Computed values

- N on Si's site with added H near the interface of SiO2 on Si(001) (model 2), 0.8 Å into the amorphous SiO2 from interface 1: HISS (remark: one site in one model; includes a wider rearrangement of the stack; its rebonding leaves an atom further out short of a bond; its depth differs with its charge; not checked against measurements) E(products) − E(reactants) for passivation by atom exchange with molecular H₂, with ε_F at silicon midgap -1.65 eV
- F on N's site with added H near the interface of Al2O3 on GaN(0001), 0.4 Å into the GaN from interface 1, the Ga face, (0001), of GaN against Al2O3: HISS (remark: one site in one model; not checked against measurements) passivation energy ΔE_pass w.r.t. molecular H₂ at E_F − E_VBM = E_g/2 in GaN (< 0 if exothermic) 0.26 eV